DFT results

Crystal & Space group & System & Theory & Remark & Result \\
\hline
tetragonal Ni2B & I4/mcm & - & DFT (r2SCAN) & not checked against measurements & electron-phonon coupling constant λ 0.206; transport electron-phonon coupling constant λ_tr (along a) 0.208; transport electron-phonon coupling constant λ_tr (along c) 0.200; logarithmic average phonon energy ω_log 28.2 meV \\
the aqueous cleavage of the Si-Ge bond of SiH2(GeH3)-GeH3 (a cluster model of SiGe) by OH⁻ & - & 3 further explicit waters, etchant at 1 mol/L, an alternative to the lowest path found, direct path with no adduct & ωB97M-V/SMD//B3LYP-D4 & this method missed its lab check; ωB97M-V's barriers for Ge and SiGe are far above those from measured etch rates & Gibbs energy barrier at 25 °C (largest rise from the reactants or any minimum reached first) 60.9 kJ/mol \\
clean (0001) surface of ruthenium & - & reaction [C5H9O2]* + HfCp(NMe2)3 → NMe2* + [C5H9O2]Hf(C5H5)(NMe2)2* (HfCp(NMe2)3 = (cyclopentadienyl)tris(dimethylamido)hafnium) at a full inhibitor layer of pivalic acid (bound by tBuCOOH → C5H9O2* + ½ H2; 3.8 per nm²), less one molecule per cell,, 1.57 nm² slab cell, gas phase at 10 Pa & transition-state theory on r²SCAN+rVV10 & not checked against measurements; from a constrained structure, not a true saddle; with estimated vibrations & log10 of the prefactor of the reaction from the adsorbed state in s⁻¹ (250 °C) 8.4; log10 of the rate constant of the reaction from the adsorbed state in s⁻¹ (250 °C) -12.7 \\
tetragonal Al2Cu & I4/mcm & freestanding nanowire (growth direction [001], diameter 1.35 nm), Al32Cu16 per period, 48 atoms in total & PBEsol on rescaled r²SCAN geometries & this method missed its lab check on elements' work functions; partly reconstructed from the ideal cut & work function 4.24 eV \\
gaseous CH3C(CH2)NCH2 & - & 10 Pa in 100 Pa N2 & unimolecular rate theory on ωB97M(2)//PBE0-D3(BJ) & the same calculation in ωB97M-V missed its lab check on main-group rates; faster routes may be missing & log10 of an upper bound on the total one-step unimolecular decomposition rate in s⁻¹ (100 °C) -31.3; log10 of an upper bound on the total one-step unimolecular decomposition rate in s⁻¹ (200 °C) -20.6; log10 of an upper bound on the total one-step unimolecular decomposition rate in s⁻¹ (300 °C) -13.6; log10 of an upper bound on the total one-step unimolecular decomposition rate in s⁻¹ (400 °C) -8.7; temperature at which an upper bound on the total one-step unimolecular decomposition rate reaches 0.01 s⁻¹ 615 °C \\
CH3I/Rh(111) adsorption system & - & - & optB88-vdW//rev-vdW-DF2 & the same calculation in rev-vdW-DF2 missed its lab check on binding energies & harmonic free energy of adsorption at 10 Pa (200 °C) -0.05 eV; harmonic free energy of adsorption at 10 Pa (300 °C) 0.17 eV; harmonic free energy of adsorption at 10 Pa (400 °C) 0.38 eV \\
missing O atom with S added, near the boundary of amorphous SiO2 on amorphous InGaZnO4 & - & d_int = 0.8 Å (in a-InGaZnO4, from interface #1) & HISS & one site in one model; a metastable level in HSE06; the same calculation in HSE06 missed its lab check & transition level above valence band of amorphous InGaZnO4 (+3/+2) 2.09 eV; transition level above valence band of amorphous InGaZnO4 (+1/0) 1.82 eV \\
isolated Sr⁰–Ag⁰ atom pair & - & lowest state found, E(AB) − E(A) − E(B) & scalar-relativistic LDA & not checked against measurements & interaction energy (0.3 Å apart) 10600.3 eV; interaction energy (0.35 Å apart) 7218.4 eV; interaction energy (0.4 Å apart) 5100.8 eV; interaction energy (0.45 Å apart) 3585.2 eV; interaction energy (0.5 Å apart) 2594.1 eV; interaction energy (0.6 Å apart) 1472.3 eV \\
β-Ga2O3 & C2/m & missing Ga atom adjacent to H in an interstitial position, lowest-energy configuration for each charge state & hybrid DFT (HSE06) & not checked against measurements & lowest principal value of the elastic dipole (positive if it expands the crystal) (charge -2, Fermi level at the valence band top) -14.4 eV; middle principal value of the elastic dipole (positive if it expands the crystal) (charge -2, Fermi level at the valence band top) 3.9 eV; highest principal value of the elastic dipole (positive if it expands the crystal) (charge -2, Fermi level at the valence band top) 9.5 eV \\
HfO2 on InGaZnO4 (both amorphous) & - & O atom (bonded to 2 Zn at 1.85 to 1.87 Å and 1 In at 2.01 Å; 3.8 Å from the defect's centre; at the interface) at an O vacancy with added F (charge +1; 0.8 Å into the amorphous InGaZnO4 from the interface) in a stack & r²SCAN ΔSCF on HSE06 geometries & atoms' shifts narrowly missed their lab check; one small model of the interface; includes a wider rearrangement of the stack; atoms move off their sites & core-level O 1s binding-energy shift (relative to the same atom without the defect) 0.51 eV \\
gaseous Fe(nacnac)3 & - & nacnac: N,N'-dimethyl-2,4-pentanediiminato & ωB97M-V//PBE0-D3(BJ) & a ground state's spin is unsure & energy of the sextet relative to the doublet 25.5 kJ/mol; energy of the quartet relative to the doublet 52.7 kJ/mol \\
gas-phase dissociative electron attachment e⁻ + InH(OEt) → In(OEt)⁻ + H & - & - & CCSD(T)//ωB97X-D3(BJ) & not checked against measurements & thermochemical threshold energy at 0 K 0.65 eV \\
TiCpCl2 adsorbed on N/Ti-terminated TiN(100) & - & - & optB88-vdW//rev-vdW-DF2 & the same calculation in rev-vdW-DF2 missed its lab check & formation energy (against Ti(s), CH4(g), HCl(g) and H2(g)) -0.35 eV \\
gas-phase reaction Fe(C6H6)(cod) → Fe(cod) + C6H6 & - & cod: 1,5-cyclooctadiene & PBE0-D3(BJ) & - & shortest Fe-C distance to the leaving ligand in the reactant 2.066 Å; longest Fe-C distance to the leaving ligand in the reactant 2.092 Å; total Wiberg-Mayer bond order to the leaving ligand 1.72; Bader charge on the leaving ligand in the reactant -0.23 e; electronic dissociation energy to unrelaxed fragments 196 kJ/mol \\
InGaZnO4 (amorphous, quench rate = 3 K/ps) & - & O atom (bonded to 2 In and 1 Ga; 3.08 Å from the defect) at an O vacancy (charge +2; the missing O was bonded to 3 Ga; nearest metals Ga at 1.7 Å, Ga at 2.1 Å, Ga at 2.7 Å, Ga at 2.7 Å and In at 3.3 Å) & HSE06 on r²SCAN geometries & such values missed their lab check; a learned potential made the glass; includes a lasting rearrangement of the glass & quadrupole coupling C_Q of ¹⁷O -5.69 MHz \\
polar orthorhombic (Pca21) Hf0.5Zr0.5O2 with Si on 6.25% of the cation sites and uncompensated vacancies on 1.56% of the O sites & - & stress-free, one quasi-random Hf15Zr15Si2O63 cell, single domain, axis 1 the long one and 3 along the polarization as counted from fluorite & hybrid DFT (HSE06) & not checked against measurements; the polar phase is strongly distorted & elastic constant C44 79 GPa; elastic constant C55 7 GPa; elastic constant C66 87 GPa \\
amorphous SiO2 surface with an OH density of 4.1 nm⁻² & - & reaction O-H* + AlCl3 → O-AlCl2* + HCl (first ligand exchange), surface cell area 1.45 nm² & r²SCAN+rVV10 & one patch of a glass that a learned potential made & Bader charge of the reacting Al atom at the transition state 2.53 e; Bader charge of the reacting Cl atom at the transition state -0.63 e \\
tetragonal Zr2Si & I4/mcm & off-stoichiometric, +0.2 at.% Zr & RPBE + transition-state theory with r²SCAN vibrations & the same calculation in r2SCAN missed its lab check on diffusion in compounds; a lower path may exist & Arrhenius activation energy at 300 °C of the net-transport (not tracer) diffusivity of whole formula units (along c) 1.96 eV; log10 of the net-transport (not tracer) diffusivity of whole formula units in cm²/s at 100 °C (along c) -31.1; log10 of the net-transport (not tracer) diffusivity of whole formula units in cm²/s at 300 °C (along c) -21.7; log10 of the net-transport (not tracer) diffusivity of whole formula units in cm²/s at 400 °C (along c) -19.1 \\
polar orthorhombic (Pca21) Hf0.5Zr0.5O2 with Se on 3.12% of the anion sites & - & fully relaxed, single Hf16Zr16O62Se2 SQS & DFT (r2SCAN) & not checked against measurements & Hill bulk modulus 199 GPa; Hill shear modulus 94 GPa \\
β-Si3N4(0001) with mixed NH2 (6.0 per nm²) and NH (6.0 per nm²) termination & - & reaction N-GaEt2* + NH3 → N-GaEt(NH2)* + C2H6 (co-reactant's ligand exchange; following N-H* + GaEt3 → N-GaEt2* + C2H6; the grafted Ga is bonded to one N and one NH2 of the surface), surface cell area 1.50 nm² & RPBE//r²SCAN+rVV10 & not checked against measurements & adsorption energy before reaction (negative if bound) -0.10 eV; reaction energy (from the separated reactants to the separated products) -0.90 eV; reaction energy (from the separated reactants to the separated products, at the best site found) -1.00 eV; reaction energy (from the separated reactants to the adsorbed products, before desorption) -0.75 eV; desorption energy of the gaseous product -0.14 eV \\
AlN (wurtzite), Mg content 16.7% and Si content 16.7% of cation sites & - & no applied stress, one SQS realization with cell contents Al32Mg8Si8N48, uniformly poled (one domain) & r²SCAN+rVV10 & this method missed its lab check & piezoelectric constant d33 5.5 pm/V; piezoelectric constant d31 -2.3 pm/V; piezoelectric constant d15 -2.7 pm/V; piezoelectric constant d33,f of a clamped film (along c) 4.15 pm/V \\
splitting of a free IrOF4 molecule into neutral IrF4 and O fragments & - & - & B2GP-PLYP-D3(BJ)//ωB97X-D3(BJ) & not checked against measurements & bond dissociation energy at 0 K 2.99 eV \\
Si0.5Ge0.5(100)(2×1) with one H per dimer atom & - & etch step H2O2(g) → H2O (near the surface, with no covalent bond to it) + O (on the site's own Ge and its neighbour Si), with the surface's Ge-Si (the named bond) parted (the first reaction of H2O2 near the Ge-Si dimer bond of (*Si)2(*SiH)GeH), starting geometry around one Si atom: Si-H bond of 1.49 Å, Si-Ge bonds of 2.38, 2.39 and 2.44 Å, in a cell of 1.22 nm² & r²SCAN+rVV10 & this method missed its lab check on barriers; another bond may react more easily; one random arrangement of the alloy & activation barrier (from the adsorbed state) 0.68 eV; transition-state energy (relative to the separated reactants) 0.42 eV; reverse barrier 5.16 eV; overall barrier (largest rise from any state to a later one) 0.68 eV \\
bulk diffusion of Bi in fcc Cu & - & - & DFT (r2SCAN) & this method missed its lab check & energy of the substitutional Bi above the most stable state of Bi there 0.00 eV; energy of the pair of substitutional Bi and a vacancy on Cu sites above the most stable state of Bi there 0.55 eV \\